DFT results

Within r2SCAN+rVV10, Cs2Te3 in Cmc21 is found to have a formation energy of -0.92 eV per atom. Within r²SCAN, FeCoPt in Imma is found to have a shear modulus of 84 GPa and a Young's modulus of 222 GPa. VO2F in Cc, No. 9 was studied in r²SCAN, where its electronic permittivity equals 4.14, its lowest optical vibration at Γ equals 89 cm⁻¹, its highest vibration at Γ, with the longitudinal shift equals 1030 cm⁻¹ and its mean frequency of the polar vibrations equals 173 cm⁻¹. BaCu2O4 in Cmmm was studied in r2SCAN+U, where its formation energy equals -1.41 eV per atom. Na2S3 in Imm2, No. 44 was studied in r2SCAN+rVV10, where its magnetic moment equals 0.00 μB per atom. BPH4 in Pmn21 was studied in the Bethe-Salpeter equation (on r2SCAN's bands), where its binding energy of the lowest singlet exciton by the Bethe-Salpeter equation equals 1.146 eV, its height of the first bright exciton above the lowest singlet equals 16 meV, its separation of the lowest singlet from the first that isn't dark equals 16 meV, its total oscillator strength of the first bright exciton equals 11.78 per nm³, its best-polarised oscillator strength of the first bright exciton equals 35.3 per nm³ and its height of the lowest singlet exciton above the lowest triplet equals 290.0 meV. Within r²SCAN, MoNF in Pc, No. 7 is found to have a theoretical least direct gap of 0.50 eV. Rb2CuTaTe4 in Fddd, No. 70 was studied in r²SCAN, where its magnetic moment equals 0.00 μB per atom. the (20-21) SnGe2O6 surface in P-31m, No. 162 was studied in r²SCAN, where its surface energy equals 1.55 J/m². Rb3Y2ScSe6 in C2/m, No. 12 was studied in r²SCAN, where its formation energy equals -1.97 eV per atom. LiCaBr5 in Pnma, No. 62 was studied in r2SCAN, of the electrons alone, at long wavelengths, where its refractive index equals 2.026 and its birefringence equals 0.934. Si3BC3P in R3m, No. 160 was studied in r2SCAN+rVV10, where its magnetic moment equals 0.00 μB per atom. Within r²SCAN, Zr7NbW in R3 is found to have a volume of 21.8 Å³ per atom. LiMgCoNiGe2 in P4mm, No. 99 was studied in r²SCAN, where its formation energy equals -0.27 eV per atom. Within r2SCAN+rVV10, for the best-conducting or the mean polarisation, Ca3LaY2Se2S3I2 in R3m is found to have an energy of the lowest plasmon for the best-conducting or the mean polarisation of 1.80 eV. Within isotropic Eliashberg theory in PBEsol, Ti3NbN4 in P63/mmc, No. 194 is found to have a superconducting temperature by isotropic Eliashberg theory of 12.1 K. Within r²SCAN, Fe4Ru4AlSi7 in P-43m, No. 215 is found to have a bulk modulus of 263 GPa. Within r2SCAN+rVV10, BaPr4Cu4 in Immm (remark: 4f moments left out; the magnetic order is undecided) is found to have a magnetic moment of 0.07 μB per atom. Within GGA-PBEsol, the (001) Ti6ReN4 surface in I4/mmm, No. 139 is found to have a work function of 2.93 eV. Within r²SCAN, Ni3IrZn4 in P4/mmm is found to have a phonon-limited resistivity at 300 K along the best direction in r2SCAN of 8.72 μΩ cm, a ratio of the highest to the lowest resistivity by direction in r2SCAN of 1.30, a phonon-limited resistivity at 77 K by Ziman's formula in r2SCAN of 1.70 μΩ cm, a rise of the phonon-limited resistivity with temperature at 300 K in r2SCAN of 0.354 % per K, a Drude lifetime of the electrons at 300 K of 22.0 fs and a plasma energy in r2SCAN of 4.85 eV. Within r²SCAN, PmPt2B2C in P4/mmm, No. 123 (remark: 4f moments left out) is found to have a magnetic moment of 0.00 μB per atom. Within HSE, LiCu5Al6Si11P20Se4 in P1 is found to have a theoretical least direct gap of 2.12 eV, a theoretical band gap with spin-orbit coupling of 2.00 eV, a density of 3.18 g/cm³ and an energy above competing phases of 39 meV/atom. Within HSE, Li6Mg2ZnSi3Te12 in I-4, No. 82 is found to have a theoretical band gap of 2.50 eV. Within HSE, 2H-WSe2 in P63/mmc is found to have a theoretical least direct gap of 1.93 eV. In the lab, WSe2 (P63/mmc) shows a smallest direct gap of 1.78 eV (2H, single crystal, 117 K, A exciton series limit, n = 2 to 5, thickness above 200 nm, exciton absorption series). Within r²SCAN, ordered Hg0.5Zn0.5SnP2 in I-4, No. 82 is found to have a theoretical band gap of 0.64 eV. Within r²SCAN, the (110) TiAuTl surface in F-43m, No. 216 is found to have a surface energy of 1.40 J/m². Within r2SCAN+rVV10, Ca2PdV2O8 in C2/m is found to have a density of 3.78 g/cm³, an energy above competing phases of 85 meV/atom and a cohesive energy of 5.78 eV/atom. CrTaN2 in P63/mmc, No. 194 was studied in GGA-PBEsol, where its bulk modulus equals 314 GPa. Within r²SCAN, the (201) pyrite-type SnN2 surface is found to have a surface energy of 1.89 J/m². Mg3Ru3Al2B16 in P-62m, No. 189 was studied in r2SCAN+rVV10, where its theoretical band gap equals 0.00 eV. Cu3BO3 in R-3c, No. 167 was studied in r²SCAN, where its density equals 5.05 g/cm³ and its energy above competing phases equals 96 meV/atom. Within GGA-PBEsol, Mg6Rh3Sn in P4/mmm is found to have a magnetic moment of 0.00 μB per atom.